Calculated properties

According to rev-vdW-DF2 on r²SCAN+rVV10 geometries, isolated Zr atom on substrate-free 1H-WS2 single layer with a through-thickness S divacancy, one S atom missing from each face at the same lateral site (remark: not checked against measurements) has a barrier to pass through the sheet from where it lands of 4.94 eV.
At the rev-vdW-DF2 on r²SCAN+rVV10 geometries level, 1T-SnS2 monolayer, free-standing, with one top-side S point vacancy and one Ir atom (remark: not checked against measurements; from below, a trap on the path costs more to leave) shows a barrier to pass through the sheet from where it lands (from above) of 1.80 eV and a barrier to pass through the sheet from where it lands (from below) of 1.88 eV.
At the RPBE on r²SCAN+rVV10 geometries level, one Sb atom on free-standing monolayer 1H-MoS2 with two neighbouring S vacancies in the upper face (remark: not checked against measurements) shows a barrier to pass through the sheet from where it lands (from above) of 6.06 eV and a barrier to pass through the sheet from where it lands (from below) of 3.79 eV.
At the HSE06+rVV10 on r²SCAN+rVV10 geometries level, one Ca atom on suspended single-layer 1H-MoS2 with a vacancy cluster of one Mo plus its six nearest-neighbour S atoms (remark: not checked against measurements; the empty opening is metastable; leaving the opening costs more) shows a barrier to pass through the sheet from where it lands of 0.54 eV.
At the HSE06+rVV10 on r²SCAN+rVV10 geometries level, single K atom on freestanding pristine monolayer MoSe2 in the 1H phase (remark: not checked against measurements) shows a barrier to pass through the sheet from where it lands of 7.61 eV.
According to r²SCAN+rVV10, single sodium atom on free-standing graphene with a C monovacancy under a 6% biaxial tensile strain (remark: not checked against measurements; the saddle is unconfirmed; assumes that the spin changes freely) has a barrier to pass through the sheet from where it lands of 3.06 eV.
At the rev-vdW-DF2 level, isolated Cu atom on substrate-free 1H-TaS2 single layer with a through-thickness S divacancy, one S atom missing from each face at the same lateral site (remark: not checked against measurements) shows a barrier to pass through the sheet from where it lands of 0.90 eV.
At the r²SCAN+rVV10 on rev-vdW-DF2 geometries level, single Cu atom on freestanding pristine monolayer NbS2 in the 1H phase (remark: not checked against measurements; noisy, as this method makes the sheet falsely magnetic) shows a barrier to pass through the sheet from where it lands of 3.12 eV.